First-principles data

Task: estimate the scalar-relativistic r2SCAN result for an isolated system of one neutral gallium atom and one neutral rhodium atom (collision: head-on, energy: CM frame, electronic state: lowest found) (remark: not checked against measurements).
Answer: distance of closest approach (at 1000 eV) 0.617 Å and distance of closest approach (at 3000 eV) 0.4466 Å

Task: estimate the scalar-relativistic MP2 result for an isolated system of one neutral krypton atom and one neutral lanthanum atom (collision: head-on, energy: CM frame, electronic state: lowest found) (remark: not checked against measurements).
Answer: distance of closest approach (at 1 eV) 2.630 Å, distance of closest approach (at 10 eV) 1.948 Å, distance of closest approach (at 30 eV) 1.621 Å, distance of closest approach (at 100 eV) 1.269 Å, distance of closest approach (at 300 eV) 0.962 Å and distance of closest approach (at 1000 eV) 0.697 Å

Q: What does scalar-relativistic MP2 give for an isolated system of one neutral nickel atom and one neutral mercury atom (collision: head-on, energy: CM frame, electronic state: lowest found) (remark: not checked against measurements)?
A: The distance of closest approach (at 30 eV) is 1.400 Å, the distance of closest approach (at 100 eV) is 1.131 Å and the distance of closest approach (at 300 eV) is 0.889 Å.

Q: What does scalar-relativistic r2SCAN give for an isolated system of one neutral neon atom and one neutral scandium atom (collision: head-on, energy: CM frame, electronic state: lowest found) (remark: not checked against measurements)?
A: The distance of closest approach (at 1 eV) is 1.897 Å, the distance of closest approach (at 3 eV) is 1.634 Å, the distance of closest approach (at 10 eV) is 1.369 Å, the distance of closest approach (at 30 eV) is 1.116 Å, the distance of closest approach (at 100 eV) is 0.811 Å and the distance of closest approach (at 300 eV) is 0.590 Å.

Q: What does scalar-relativistic r2SCAN give for an isolated pair of neutral Tc and Bi atoms (lowest electronic state found, head-on collision, by centre-of-mass energy) (remark: not checked against measurements; r2SCAN's free Tc atom has a configuration that isn't the lowest in CCSD(T); lacks spin-orbit coupling, which matters here)?
A: The distance of closest approach (at 1 eV) is 2.064 Å, the distance of closest approach (at 3 eV) is 1.971 Å, the distance of closest approach (at 10 eV) is 1.792 Å, the distance of closest approach (at 30 eV) is 1.565 Å and the distance of closest approach (at 100 eV) is 1.272 Å.

Task: estimate the scalar-relativistic ωB97M-V result for an isolated system of one neutral carbon atom and one neutral iridium atom (collision: head-on, energy: CM frame, electronic state: lowest found) (remark: not checked against measurements; lacks spin-orbit coupling, which matters here).
Answer: distance of closest approach (at 1 eV) 1.265 Å, distance of closest approach (at 3 eV) 1.233 Å, distance of closest approach (at 10 eV) 1.152 Å, distance of closest approach (at 30 eV) 1.023 Å and distance of closest approach (at 100 eV) 0.835 Å

Q: What does scalar-relativistic LDA give for an isolated system of one neutral cadmium atom and one neutral hafnium atom (collision: head-on, energy: CM frame, electronic state: lowest found) (remark: not checked against measurements; lacks spin-orbit coupling, which matters here)?
A: The distance of closest approach (at 1 eV) is 2.201 Å, the distance of closest approach (at 3 eV) is 2.033 Å, the distance of closest approach (at 10 eV) is 1.771 Å, the distance of closest approach (at 30 eV) is 1.496 Å and the distance of closest approach (at 100 eV) is 1.206 Å.

Q: What does scalar-relativistic PBE0 give for an isolated system of one neutral titanium atom and one neutral yttrium atom (collision: head-on, energy: CM frame, electronic state: lowest found) (remark: not checked against measurements)?
A: The distance of closest approach (at 1000 eV) is 0.570 Å and the distance of closest approach (at 3000 eV) is 0.3913 Å.

Task: estimate the scalar-relativistic Hartree-Fock result for an isolated pair of neutral Li and W atoms (lowest electronic state found, head-on collision, by centre-of-mass energy) (remark: not checked against measurements).
Answer: distance of closest approach (at 300 eV) 0.535 Å, distance of closest approach (at 1000 eV) 0.349 Å and distance of closest approach (at 3000 eV) 0.219 Å

Q: What does scalar-relativistic PBE0 give for an isolated system of one neutral scandium atom and one neutral lead atom (collision: head-on, energy: CM frame, electronic state: lowest found) (remark: not checked against measurements)?
A: The distance of closest approach (at 300 eV) is 0.894 Å, the distance of closest approach (at 1000 eV) is 0.649 Å and the distance of closest approach (at 3000 eV) is 0.4589 Å.

Task: estimate the scalar-relativistic Hartree-Fock result for an isolated pair of neutral Ti and I atoms (lowest electronic state found, head-on collision, by centre-of-mass energy) (remark: not checked against measurements).
Answer: distance of closest approach (at 1000 eV) 0.615 Å and distance of closest approach (at 3000 eV) 0.4284 Å

Q: What does scalar-relativistic PBE0 give for an isolated system of one neutral niobium atom and one neutral hafnium atom (collision: head-on, energy: CM frame, electronic state: lowest found) (remark: not checked against measurements; lacks spin-orbit coupling, which matters here)?
A: The distance of closest approach (at 1 eV) is 1.769 Å, the distance of closest approach (at 3 eV) is 1.705 Å, the distance of closest approach (at 10 eV) is 1.572 Å, the distance of closest approach (at 30 eV) is 1.390 Å and the distance of closest approach (at 100 eV) is 1.153 Å.

Q: What does scalar-relativistic MP2 give for an isolated system of one neutral hafnium atom and one neutral platinum atom (collision: head-on, energy: CM frame, electronic state: lowest found) (remark: not checked against measurements; lacks spin-orbit coupling, which matters here; far from CCSD(T), as second order isn't enough)?
A: The distance of closest approach (at 1 eV) is 1.710 Å, the distance of closest approach (at 3 eV) is 1.673 Å and the distance of closest approach (at 10 eV) is 1.577 Å.

Q: What does scalar-relativistic MP2 give for an isolated system of one neutral nickel atom and one neutral cadmium atom (collision: head-on, energy: CM frame, electronic state: lowest found) (remark: not checked against measurements; less sure, as one determinant describes the pair poorly; far from CCSD(T), as second order isn't enough)?
A: The distance of closest approach (at 10 eV) is 1.567 Å.

Task: estimate the scalar-relativistic LDA result for an isolated pair of neutral K and Co atoms (lowest electronic state found, head-on collision, by centre-of-mass energy) (remark: not checked against measurements).
Answer: distance of closest approach (at 1 eV) 1.632 Å, distance of closest approach (at 3 eV) 1.509 Å, distance of closest approach (at 10 eV) 1.332 Å, distance of closest approach (at 30 eV) 1.133 Å, distance of closest approach (at 100 eV) 0.890 Å and distance of closest approach (at 300 eV) 0.690 Å

Task: estimate the scalar-relativistic Hartree-Fock result for an isolated system of one neutral gallium atom and one neutral hafnium atom (collision: head-on, energy: CM frame, electronic state: lowest found) (remark: not checked against measurements).
Answer: distance of closest approach (at 300 eV) 0.878 Å, distance of closest approach (at 1000 eV) 0.657 Å and distance of closest approach (at 3000 eV) 0.4809 Å